Calculated properties

According to G0W0+BSE, tetragonal Ga5H9 in I4mm (external pressure of 1 GPa) has a spectral reflectance at 589 nm of 14.57 % and a 589 nm refractive index of 2.235. At the SOGGA11 level, orthorhombic tungsten(IV) telluride in Cmce shows a spectral reflectance at 589 nm of 52.80 %, a 589 nm refractive index of 3.205, an extinction coefficient κ (λ = 589 nm) of 3.079, a 193 nm refractive index of 2.038 and an extinction coefficient κ (λ = 193 nm) of 2.008. According to DFT-HSE06, Ca3In2O6 in I4/mmm (at 6 GPa) has a spectral reflectance at 589 nm of 9.899 %, a 589 nm refractive index of 1.918, an extinction coefficient κ (λ = 589 nm) of 0.000, a 193 nm refractive index of 2.297 and an extinction coefficient κ (λ = 193 nm) of 0.339. At the DFT-r2SCAN level, Pd5PbAs in P4/mmm (-2.4% biaxial strain in the (001) plane, other dimensions held) shows a spectral reflectance at 589 nm of 64.16 %, a 589 nm refractive index of 3.131, an extinction coefficient κ (λ = 589 nm) of 4.228, a 193 nm refractive index of 1.609 and an extinction coefficient κ (λ = 193 nm) of 1.710. According to DFT-PBEsol, orthorhombic tantalum monophosphide in Cmcm ((001) plane strained biaxially by +2%) has a spectral reflectance at 589 nm of 53.59 %, a 589 nm refractive index of 3.506, a 193 nm refractive index of 2.239 and an extinction coefficient κ (λ = 193 nm) of 2.566. According to DFT-PBEsol, hexagonal Cd2WNbN4 in P-6m2 (external pressure of 10 GPa) has a spectral reflectance at 589 nm of 34.42 %, a 589 nm refractive index of 3.498, an extinction coefficient κ (λ = 589 nm) of 1.051, a 193 nm refractive index of 2.580 and an extinction coefficient κ (λ = 193 nm) of 2.518. At the DFT-PBEsol level, tetragonal UPd2Si2 in I4/mmm shows a spectral reflectance at 589 nm of 52.97 %, a 589 nm refractive index of 2.430, an extinction coefficient κ (λ = 589 nm) of 2.984, a 193 nm refractive index of 1.996 and an extinction coefficient κ (λ = 193 nm) of 2.203. According to rev-vdW-DF2, monoclinic hafnium triselenide in P2_1/m ((001) in-plane biaxial strain of -3%, no out-of-plane cell relaxation) has a spectral reflectance at 589 nm of 34.94 %, a 589 nm refractive index of 2.577, an extinction coefficient κ (λ = 589 nm) of 1.746, a 193 nm refractive index of 1.782 and an extinction coefficient κ (λ = 193 nm) of 2.216. According to DFT-r2SCAN, tetragonal Nb5Mn4Ru in P4/mmm has a spectral reflectance at 589 nm of 61.91 %, a 193 nm refractive index of 0.852 and an extinction coefficient κ (λ = 193 nm) of 3.021. At the DFT-PBEsol level, hexagonal Hf4CdC2As in P-6m2 shows a spectral reflectance at 589 nm of 46.64 %, a 193 nm refractive index of 2.115 and an extinction coefficient κ (λ = 193 nm) of 2.111. According to DFT-r2SCAN, orthorhombic Pt5Cd in Cmmm has a spectral reflectance at 589 nm of 71.70 %, a 589 nm refractive index of 2.352 and an extinction coefficient κ (λ = 193 nm) of 1.578. At the DFT-r2SCAN level, tetragonal iron digermanide in I4/mcm (under uniaxial strain of +1.5% in the [001] direction) shows a spectral reflectance at 589 nm of 54.96 %, a 589 nm refractive index of 3.938, an extinction coefficient κ (λ = 589 nm) of 3.254, a 193 nm refractive index of 1.225 and an extinction coefficient κ (λ = 193 nm) of 2.993. At the DFT-PBEsol level, tetragonal Au9ZnGa2 in P4/mmm (remark: doubtful) shows a spectral reflectance at 589 nm of 69.17 %, a 589 nm refractive index of 1.480, an extinction coefficient κ (λ = 589 nm) of 3.613 and a 193 nm refractive index of 1.358. At the r²SCAN+D3(BJ) level, orthorhombic Ge3Si3C4 in Imm2 (under +0.75% shear between [010] and [100]) shows a spectral reflectance at 589 nm of 18.39 %, a 589 nm refractive index of 2.438, an extinction coefficient κ (λ = 589 nm) of 0.361, a 193 nm refractive index of 2.909 and an extinction coefficient κ (λ = 193 nm) of 2.641. At the LAK level, Cu3Au-type TiPt3 shows a spectral reflectance at 589 nm of 61.87 %, a 589 nm refractive index of 5.407, an extinction coefficient κ (λ = 589 nm) of 3.958, a 193 nm refractive index of 1.340 and an extinction coefficient κ (λ = 193 nm) of 1.849. According to DFT-r2SCAN, orthorhombic PdPt2AgO6 in Cmmm ((001) plane strained biaxially by +1.6%) has a spectral reflectance at 589 nm of 37.33 %, a 589 nm refractive index of 3.527, an extinction coefficient κ (λ = 589 nm) of 1.421, a 193 nm refractive index of 1.592 and an extinction coefficient κ (λ = 193 nm) of 1.486.